DFT results

Q: What does r²SCAN-D4//rev-vdW-DF2 give for solid C8H20Sb2 (SMILES C[CH2][Sb]([CH2]C)[Sb]([CH2]C)[CH2]C) (crystalline molecular solid, P-1 symmetry, primitive-cell Z = 2) (remark: the same calculation in rev-vdW-DF2 missed its lab check on differences between like compounds; melting and decomposition are ignored; the crystal's bond lengths may be wrong, to judge by measurements)?
A: The log10(p$_{vap}$/Pa) at 25 °C is -0.1, the log10(p$_{vap}$/Pa) at 50 °C is 1.3, the log10(p$_{vap}$/Pa) at 100 °C is 3.4, the log10(p$_{vap}$/Pa) at 150 °C is 5.0 and the sublimation point at 1 Torr is 342 K.

Q: What does rev-vdW-DF2 give for solid As4O6 (SMILES O1[As]2O[As]3O[As]1O[As](O2)O3) (molecular crystal, space group Fd-3m, 2 formula units per primitive cell) (remark: this method missed its lab check on differences between like compounds; melting and decomposition are ignored; this functional's sublimation energies depend on the pseudopotentials)?
A: The log10(p$_{vap}$/Pa) at 25 °C is -6.3, the log10(p$_{vap}$/Pa) at 175 °C is 0.7, the log10(p$_{vap}$/Pa) at 225 °C is 2.1, the log10(p$_{vap}$/Pa) at 275 °C is 3.3 and the sublimation point at 1 Torr is 498 K.

Q: What does r²SCAN+rVV10//rev-vdW-DF2 give for solid Zn(Et)2 (molecular crystal, space group I41md, 2 formula units per primitive cell) (remark: the same calculation in rev-vdW-DF2 missed its lab check on differences between like compounds; melting and decomposition are ignored)?
A: The log10(p$_{vap}$/Pa) at -75 °C is -4.7, the log10(p$_{vap}$/Pa) at -25 °C is -0.7, the log10(p$_{vap}$/Pa) at 25 °C is 2.0 and the sublimation point at 1 Torr is 301 K.

Q: What does rev-vdW-DF2 give for bulk solid Mg(C$_5$H$_5$)$_2$ (molecular crystal, space group P21/c, Z = 2 in the primitive cell, hypothetical structure based on the Fe analogue) (remark: this method missed its lab check on differences between like compounds; melting and decomposition are ignored; this method overstates metal-organics' vapor pressures, on average over tenfold; a very soft mode may overstate the entropy and pressure; this functional's sublimation energies depend on the pseudopotentials)?
A: The log10(p$_{vap}$/Pa) at 0 °C is -0.5, the log10(p$_{vap}$/Pa) at 25 °C is 0.7, the log10(p$_{vap}$/Pa) at 50 °C is 1.8, the log10(p$_{vap}$/Pa) at 100 °C is 3.4 and the sublimation point at 1 Torr is 333 K.

Q: What does r²SCAN-D4//rev-vdW-DF2 give for solid Ga2(tmeda)(Me)6 (crystalline molecular solid, P21/c symmetry, primitive-cell Z = 2) (remark: the same calculation in rev-vdW-DF2 missed its lab check on differences between like compounds; melting and decomposition are ignored; this method overstates metal-organics' vapor pressures, on average over tenfold; a very soft mode may overstate the entropy and pressure)?
A: The log10(p$_{vap}$/Pa) at 25 °C is -0.9, the log10(p$_{vap}$/Pa) at 50 °C is 0.6, the log10(p$_{vap}$/Pa) at 100 °C is 2.9, the log10(p$_{vap}$/Pa) at 150 °C is 4.7 and the sublimation point at 1 Torr is 354 K.

Task: estimate the PBE0-D4//rev-vdW-DF2 result for bulk solid Ga(NH$_3$)Cl$_3$ (molecular crystal, space group Pbca, 8 formula units per primitive cell, hypothetical packing copied from the Al analogue) (remark: the same calculation in rev-vdW-DF2 missed its lab check on differences between like compounds; melting and decomposition are ignored; a free molecule has an imaginary mode).
Answer: log10(p$_{vap}$/Pa) at 25 °C -5.1, log10(p$_{vap}$/Pa) at 100 °C -1.1, log10(p$_{vap}$/Pa) at 150 °C 0.8, log10(p$_{vap}$/Pa) at 200 °C 2.2 and sublimation point at 1 Torr 469 K

Task: estimate the rev-vdW-DF2 result for solid Ir(C6H10)(C5H5) (C6H10 has SMILES C=C(C)C(=C)C) (molecular crystal, space group P21/c, Z = 4 in the primitive cell, hypothetical structure based on the Co analogue) (remark: this method missed its lab check on differences between like compounds; melting and decomposition are ignored; this method overstates metal-organics' vapor pressures, on average over tenfold; this functional's sublimation energies depend on the pseudopotentials).
Answer: log10(p$_{vap}$/Pa) at 25 °C 0.2, log10(p$_{vap}$/Pa) at 75 °C 2.4, log10(p$_{vap}$/Pa) at 125 °C 4.0 and sublimation point at 1 Torr 340 K

Q: What does r²SCAN+rVV10//rev-vdW-DF2 give for solid HfI4 (chain structure, space group C2/c, 4 formula units per primitive cell) (remark: the same calculation in rev-vdW-DF2 missed its lab check on differences between like compounds; melting and decomposition are ignored; the crystal's vibrations may need more k-points)?
A: The log10(p$_{vap}$/Pa) at 25 °C is -3.7, the log10(p$_{vap}$/Pa) at 150 °C is 1.8, the log10(p$_{vap}$/Pa) at 200 °C is 3.1, the log10(p$_{vap}$/Pa) at 250 °C is 4.2 and the sublimation point at 1 Torr is 435 K.

Task: estimate the r²SCAN-D4//rev-vdW-DF2 result for solid Ni(C12H28NP2Se)2 (C12H28NP2Se has SMILES CC(C)P(N=P([Se-])(C(C)C)C(C)C)C(C)C) (molecular crystal, space group P21/c, 2 formula units per primitive cell) (remark: the same calculation in rev-vdW-DF2 missed its lab check on differences between like compounds; melting and decomposition are ignored; this method overstates metal-organics' vapor pressures, on average over tenfold).
Answer: log10(p$_{vap}$/Pa) at 25 °C -10.2, log10(p$_{vap}$/Pa) at 275 °C 3.4, log10(p$_{vap}$/Pa) at 325 °C 4.7, log10(p$_{vap}$/Pa) at 375 °C 5.8 and sublimation point at 1 Torr 508 K

Q: What does PBE0-D4//rev-vdW-DF2 give for solid Ti(NO3)4 (molecular crystal, space group P21/c, 4 formula units per primitive cell) (remark: the same calculation in rev-vdW-DF2 missed its lab check on differences between like compounds; melting and decomposition are ignored)?
A: The log10(p$_{vap}$/Pa) at -50 °C is 0.9, the log10(p$_{vap}$/Pa) at 0 °C is 3.6, the log10(p$_{vap}$/Pa) at 25 °C is 4.6, the log10(p$_{vap}$/Pa) at 50 °C is 5.5 and the sublimation point at 1 Torr is 243 K.

Task: estimate the rev-vdW-DF2 result for solid Ga2(mmp)2Cl4 (crystalline molecular solid, P21/c symmetry, primitive-cell Z = 2) (remark: this method missed its lab check on differences between like compounds; melting and decomposition are ignored; this method overstates metal-organics' vapor pressures, on average over tenfold; this functional's sublimation energies depend on the pseudopotentials).
Answer: log10(p$_{vap}$/Pa) at 25 °C -6.6, log10(p$_{vap}$/Pa) at 150 °C 0.6, log10(p$_{vap}$/Pa) at 200 °C 2.4, log10(p$_{vap}$/Pa) at 250 °C 3.8 and sublimation point at 1 Torr 466 K

Task: estimate the PBE0-D4//rev-vdW-DF2 result for solid Cu(C7H11N2)2 (C7H11N2 has SMILES CC([NH-])=CC1=NCCC1) (crystalline molecular solid, P-1 symmetry, primitive-cell Z = 2) (remark: the same calculation in rev-vdW-DF2 missed its lab check on differences between like compounds; melting and decomposition are ignored; this method overstates metal-organics' vapor pressures, on average over tenfold).
Answer: log10(p$_{vap}$/Pa) at 25 °C -3.4, log10(p$_{vap}$/Pa) at 125 °C 2.1, log10(p$_{vap}$/Pa) at 175 °C 3.9, log10(p$_{vap}$/Pa) at 225 °C 5.3 and sublimation point at 1 Torr 400 K

Task: estimate the rev-vdW-DF2 result for solid Ga(C4H11N)(Me)Cl2 (C4H11N has SMILES CC(C)(C)N) (molecular crystal, space group P212121, 4 formula units per primitive cell, hypothetical packing copied from the Al analogue) (remark: this method missed its lab check on differences between like compounds; melting and decomposition are ignored; this method overstates metal-organics' vapor pressures, on average over tenfold; this functional's sublimation energies depend on the pseudopotentials).
Answer: log10(p$_{vap}$/Pa) at 25 °C -3.4, log10(p$_{vap}$/Pa) at 100 °C 0.5, log10(p$_{vap}$/Pa) at 150 °C 2.4, log10(p$_{vap}$/Pa) at 200 °C 3.8 and sublimation point at 1 Torr 416 K

Task: estimate the rev-vdW-DF2 result for crystalline Ga(C$_4$H$_{10}$O)Cl$_3$ (C$_4$H$_{10}$O SMILES: CCOCC) (molecular crystal, space group P21/c, Z = 4 in the primitive cell, hypothetical structure based on the Al analogue) (remark: this method missed its lab check on differences between like compounds; melting and decomposition are ignored; this method overstates metal-organics' vapor pressures, on average over tenfold; this functional's sublimation energies depend on the pseudopotentials).
Answer: log10(p$_{vap}$/Pa) at 25 °C 0.2, log10(p$_{vap}$/Pa) at 75 °C 2.4, log10(p$_{vap}$/Pa) at 125 °C 4.0 and sublimation point at 1 Torr 341 K

Q: What does r²SCAN-D4//rev-vdW-DF2 give for bulk solid Ta$_4$Cl$_{16}$F$_4$ (molecular solid, I-4, 1 f.u. per primitive cell) (remark: the same calculation in rev-vdW-DF2 missed its lab check on differences between like compounds; melting and decomposition are ignored)?
A: The log10(p$_{vap}$/Pa) at 25 °C is 0.3, the log10(p$_{vap}$/Pa) at 50 °C is 1.4, the log10(p$_{vap}$/Pa) at 100 °C is 3.3, the log10(p$_{vap}$/Pa) at 150 °C is 4.7 and the sublimation point at 1 Torr is 340 K.

Q: What does rev-vdW-DF2 give for bulk solid GeH$_4$ (molecular lattice, space group P212121, primitive-cell Z = 4) (remark: this method missed its lab check on differences between like compounds; melting and decomposition are ignored; this functional's sublimation energies depend on the pseudopotentials)?
A: The log10(p$_{vap}$/Pa) at -175 °C is 2.3, the log10(p$_{vap}$/Pa) at -125 °C is 5.3, the log10(p$_{vap}$/Pa) at 25 °C is 8.1 and the sublimation point at 1 Torr is 97 K.

Q: What does rev-vdW-DF2 give for solid C2H8Br2Si2 (SMILES Br[SiH2]CC[SiH2]Br) (molecular crystal, space group Pbca, 4 formula units per primitive cell) (remark: this method missed its lab check on differences between like compounds; melting and decomposition are ignored; this functional's sublimation energies depend on the pseudopotentials)?
A: The log10(p$_{vap}$/Pa) at -25 °C is -1.3, the log10(p$_{vap}$/Pa) at 25 °C is 1.6, the log10(p$_{vap}$/Pa) at 75 °C is 3.6 and the sublimation point at 1 Torr is 310 K.

Q: What does r²SCAN-D4//rev-vdW-DF2 give for solid C8H18Cl4Si2 (SMILES CC(C)(C)[Si](Cl)(Cl)[Si](Cl)(Cl)C(C)(C)C) (molecular solid, P-1, 1 f.u. per primitive cell) (remark: the same calculation in rev-vdW-DF2 missed its lab check on differences between like compounds; melting and decomposition are ignored)?
A: The log10(p$_{vap}$/Pa) at 25 °C is 2.0, the log10(p$_{vap}$/Pa) at 50 °C is 3.1, the log10(p$_{vap}$/Pa) at 100 °C is 4.8, the log10(p$_{vap}$/Pa) at 150 °C is 6.1 and the sublimation point at 1 Torr is 300 K.

Q: What does PBE0-D4//rev-vdW-DF2 give for solid Zr(C8H16NO)4 (C8H16NO has SMILES CC(C)N=C([O-])C(C)(C)C) (molecular crystal, space group Cc, 2 formula units per primitive cell) (remark: the same calculation in rev-vdW-DF2 missed its lab check on differences between like compounds; melting and decomposition are ignored; this method overstates metal-organics' vapor pressures, on average over tenfold)?
A: The log10(p$_{vap}$/Pa) at 25 °C is -3.3, the log10(p$_{vap}$/Pa) at 200 °C is 4.7, the log10(p$_{vap}$/Pa) at 250 °C is 5.9, the log10(p$_{vap}$/Pa) at 300 °C is 7.0 and the sublimation point at 1 Torr is 399 K.

Q: What does PBE0-D4//rev-vdW-DF2 give for solid Al2(OtBu)6 (molecular crystal, space group P-1, 1 formula unit per primitive cell, hypothetical packing copied from the In analogue, an ordered model of a disordered crystal) (remark: the same calculation in rev-vdW-DF2 missed its lab check on differences between like compounds; melting and decomposition are ignored; this method overstates metal-organics' vapor pressures, on average over tenfold)?
A: The log10(p$_{vap}$/Pa) at 25 °C is -0.3, the log10(p$_{vap}$/Pa) at 100 °C is 3.5, the log10(p$_{vap}$/Pa) at 150 °C is 5.3, the log10(p$_{vap}$/Pa) at 200 °C is 6.7 and the sublimation point at 1 Torr is 341 K.

Task: estimate the r²SCAN-D4//rev-vdW-DF2 result for solid Cu(C7H10)(C5F7O2) (C7H10 has SMILES C=C(C)C#CCC, C5F7O2 has SMILES O=C(C(F)=C([O-])C(F)(F)F)C(F)(F)F) (molecular crystal, space group P21/c, 4 formula units per primitive cell) (remark: the same calculation in rev-vdW-DF2 missed its lab check on differences between like compounds; melting and decomposition are ignored; this method overstates metal-organics' vapor pressures, on average over tenfold).
Answer: log10(p$_{vap}$/Pa) at 25 °C -0.4, log10(p$_{vap}$/Pa) at 75 °C 2.2, log10(p$_{vap}$/Pa) at 125 °C 4.2 and sublimation point at 1 Torr 346 K